## Ga3P2Sb in P3m1
DFT-PBEsol results
average DOS within approximately ±0.2 eV of the Fermi level: 0.036 states/eV per atom
G_Hill: 40.89 GPa
VRH-averaged elastic modulus E: 102.5 GPa
stiffness matrix element C11: 127.8 GPa
stiffness matrix element C12: 43.01 GPa
stiffness matrix element C13: 33.91 GPa

## LiSrGaP₂ in I4̄m2, ε_[110] = +2%, uniaxial
DFT-PBEsol results
minimum optical phonon frequency ω_min at the Γ point (imaginary modes negative): 70.12 1/cm

## Co₃Sn₂Te₂ in R3̄m
DFT-PBE results
average DOS within approximately ±0.2 eV of the Fermi level: 0.775 states/eV per atom

## AlBP₂ in R3m
PET-OMat-S (machine-learned potential) results
G_Hill: 68.96 GPa
VRH-averaged elastic modulus E: 169.5 GPa
stiffness matrix element C11: 181.3 GPa
stiffness matrix element C12: 44.13 GPa
stiffness matrix element C13: 59.21 GPa
stiffness matrix element C33: 272.5 GPa

## B2Al5P2As5 in R3m
DFT-PBEsol results
theoretical band gap: 0.37 eV

## CoNiAl₂ in Pmm2, ε_[001] = -0.5%, uniaxial
PET-MAD-S 1.6 (machine-learned potential) results
elastic strain energy: 0.145 meV/atom
uniaxial stress (tension positive): -0.812 GPa

## Mo₇CrN₈ in P3m1
BLYP results
formation energy per atom: -0.58 eV/atom

## ordered Ga₀.₅Al₀.₅P in P3m1, ε_[0001] = -0.8%, uniaxial
GFN1-xTB (tight binding) results
volume per atom: 21.8 Å^3/atom

## ordered Ge₀.₇Si₀.₃ in R3m
DFT-PBEsol results
remark: doubtful
electron effective mass m*: 0.04 m0

## V₄S₃Se₂Te₃ in P3m1
PBE+D3(BJ) results
magnetic moment: 0.27 Bohr magnetons per atom

## Cu₆SbAsSe₈ in Amm2
DFT-r2SCAN results
average DOS within approximately ±0.4 eV of the Fermi level: 0.336 states/eV per atom

## Na₃CuI₄ in R3̄m, at 0.5 gigapascals
MACE-MPA-0 (machine-learned potential) results
volume per atom: 30.7 Å^3/atom